[HSE06-D3(BJ)//r²SCAN+rVV10 with a CCSD(T) cluster correction] β-Si3N4(0001) with 6.0 NH2 and 6.0 NH per nm², etch step (*N)2(*NH)Si(OCH3) + HF(g) → (*N)2SiF(OCH3)···*NH2 (HF adding across the Si-N back bond (to *NH)), 1.50 nm² cell (remark: r2SCAN+rVV10 missed its lab check on barriers): activation barrier (from the adsorbed state) = 1.65 eV
[PBEsol on HSE06 geometries] zinc blende GaAs (space group No. 216), Ga-on-As antisite neighboring a Ga-on-As antisite (Ga_As–Ga_As), charge +1, spin 1/2, about Cs symmetry, nucleus: Ga with 4 As at 2.44 to 2.45 Å, 5.72 Å from the atom with the most spin, mean of 2 alike (remark: the ground state is unsure; the isotropic part lacks core polarization): isotropic ⁶⁹Ga hyperfine coupling a = 30.5 MHz, axial ⁶⁹Ga hyperfine coupling b (A∥ = a + 2b) = 6.79 MHz
[HISS] substitutional F on the O site in amorphous Ga-Zn-O (Ga:Zn = 1:2), at an O site originally bonded to Ga at 1.77 Å, Zn at 1.90 Å, Zn at 1.96 Å, Fermi level at the conduction band minimum, against ½F2 and ½O2 (remark: a learned potential made the glass; not checked against measurements; one site in one model; the ion has left its site, so it's more like an interstitial near a neutral vacancy): formation energy (charge -1) = 0.14 eV
[B3LYP-D4/C-PCM] first transition state in the aqueous cleavage of the Si-O bond of Si(OH)2-O in the ring Si(OH)2O(SiH2O)3 (a cluster model of SiO2) by F⁻ with NH4⁺, 3 further explicit waters, etchant at 1 mol/L, its parts already together, associative path; at this point: Si-F forms: Si-O distance (bond to the leaving group) = 1.665 Å, magnitude of the imaginary frequency = 154 cm-1, Si-F distance (forming bond) = 2.233 Å, angle between the forming bond and the bond to the leaving group = 177 degrees